Simulation summary

O out-diffusion at the Ru(101̄1) surface, the most weakly bound atom of an adsorbed layer of 15.1 O atoms/nm² (10 per cell), with the others left on the surface, from its most stable site 2.15 to 4.3 Å deep to that up to 2.15 Å deep | BEEF-vdW on rescaled rev-vdW-DF2 geometries (remark: not checked against measurements) | overall barrier (without zero-point energy): 0.94 eV
amorphous In-Zn-O with In:Zn = 1:3, In atom (bonded to 5 O; 3.52 Å from the defect) at an O vacancy with one H 3.4 Å away (charge -1; as H on metal; the missing O was bonded to 4 Zn; the metals nearest to the vacant site are In at 1.8 Å, Zn at 1.9 Å, Zn at 1.9 Å, Zn at 2.7 Å and Zn at 3.1 Å) | HSE06 on r2SCAN geometries (remark: such values missed their lab check, which had only other elements; a learned potential made the glass; it may ionize in a larger cell; metals trap two of the electrons, and in HSE06 such forms are almost never as stable as charge +1; the sign means little, as η is near 1) | quadrupole coupling C_Q of ¹¹⁵In: 278 MHz
monoclinic ZrO2 (space group P21/c), N on O's site next to N on O's site, charge +3, spin 1/2, on the O site with 3 Zr at a mean 2.09 Å and the O site with 3 Zr at a mean 2.09 Å, about C1 symmetry, nucleus: Zr with 6 O at 2.04 to 2.26 Å and 1 N at 2.49 Å, 2.49 Å from the atom with the most spin | DFT-HSE06 (remark: the isotropic part is numerically unsure by about 3 MHz; the isotropic part lacks core polarization) | principal ⁹¹Zr hyperfine value (smallest in size): -9.91 MHz | principal ⁹¹Zr hyperfine value (middle in size): -10.2 MHz | principal ⁹¹Zr hyperfine value (largest in size): -19.5 MHz
pristine Ni(111), N atom (in H3N2; bonded to 2 H and N, and to Ni of the surface) of the adsorbed product of the step N2H4 → NHNH2* + H* (N2H4 dissociates at a bond to H), coverage 1.20 per nm² | r2SCAN ΔSCF on r2SCAN+rVV10 geometries (remark: the product may have lower forms) | core-level N 1s binding energy (from the Fermi level, calibrated to one measured line): 400.35 eV
amorphous-phase In₂O₃, H atom (of a hydroxyl; nearest O at 0.995 and 1.67 Å; its O has In at 2.17 Å (which has 5 O), In at 2.33 Å (6 O), In at 2.43 Å (5 O)) at interstitial H (charge -1; as a hydroxyl; nearest metals In at 2.5 Å, In at 2.6 Å, In at 2.8 Å, In at 2.8 Å and In at 3.0 Å) | LAK on r2SCAN geometries (remark: such values missed their lab check, which had only other elements; a learned potential made the glass; it may ionize in a larger cell; metals trap two of the electrons, and in HSE06 such forms are almost never as stable as charge +1; includes a lasting rearrangement of the glass) | quadrupole coupling C_Q of ²H: 0.202 MHz | field-gradient asymmetry η: 0.03
bare monoclinic HfO2(001), C atom (bonded to 2 H, C and Ga; one of 2 alike) of intact adsorbed GaEt3, coverage 0.95 per nm² | r2SCAN ΔSCF on r2SCAN+rVV10 geometries (remark: its lab check passed, but had no case like this; the surface is metastable, as it has a lower form) | core-level C 1s binding energy (from the vacuum level of the adsorbate-free surface, calibrated to one measured line): 288.89 eV
an intermediate of the gas-phase ligand exchange Mo(CH2CHCH2)4 + AlCl3 → Mo(CH2CHCH2)3Cl + Al(CH2CHCH2)Cl2, singlet, with both the old and the new bonds | PW6B95-D3(BJ)//ωB97X-D3(BJ) (remark: not checked against measurements) | enthalpy at 298 K relative to the separated reactants: -45.1 kJ/mol
beta-Si₃N₄, defect pair of a silicon-on-nitrogen antisite defect and the hydrogen interstitial, on the N site with 3 Si neighbours at a mean 1.74 Å, net spin 1 μB at charge -1 and 0 μB at charge -2, in a metastable form at charge -1 | HISS (remark: one charge is never the lowest (negative U); the pair isn't bound at some charges; such values missed their lab check) | vertical emission energy if radiative (electron capture at charge -1): 1.09 eV | vertical photoionization energy (electron release from charge -2): 3.73 eV | vertical emission energy if radiative (hole capture at charge -2): 2.90 eV | vertical photoionization energy (hole release from charge -1): 5.53 eV
rutile TiO2 with 1 B for Ti and 1 F for O in 16 formula units, lowest arrangement found, stress-free, space group P1, the ideal rutile cell's axes a ≤ b | DFT (LDA) (remark: not checked against measurements; the rutile cell can't hold a distortion that may lower it) | lattice constant a: 4.543 Å | lattice constant b: 4.583 Å | lattice constant c: 2.906 Å | volume per formula unit: 30.26 Å³ | largest deviation of a cell angle from 90°: 0.2 degrees
polar orthorhombic (Pca21) HfO2 with Er on 6.25% of the cation sites and compensating vacancies on 1.56% of the O sites, (001) film at -2% biaxial strain, one quasi-random Hf30Er2O63 cell, uniform polarization reversal with the polar and spacer layers swapping roles | DFT-r2SCAN (remark: the same calculation in r2SCAN+rVV10 missed its lab check; real films switch at far lower fields) | intrinsic coercive field from the path's steepest slope (forward): 15.1 MV/cm | intrinsic coercive field from the path's steepest slope (backward): 11.9 MV/cm
TMS-functionalized α-cristobalite SiO₂(101) with 2.4 O-TMS and 2.4 OH per nm², C atom (in a molecule with no bond to the surface; bonded to 3 H and N; C-N 1.45 Å; one of 7 alike) of intact adsorbed Sn(NMe2)4, coverage 0.61 per nm² | r2SCAN+rVV10 (remark: one of several forms of this termination; at best metastable, as a reacted form is lower) | shortest bond length C-H: 1.09 Å | longest bond length C-H: 1.10 Å | height above the adsorbate-free surface's top heavy atom: 1.3 Å
a Si dangling bond (backed by three Si) with B in place of the Si near the interface of SiO2 on Si0.75Ge0.25(001) strained to Si, 0.8 Å into the Si0.75Ge0.25 from interface 2 | DFT-HSE06 (remark: one site in one model; this method missed its lab check) | transition level above valence band of Si0.75Ge0.25 (0/-1): 0.60 eV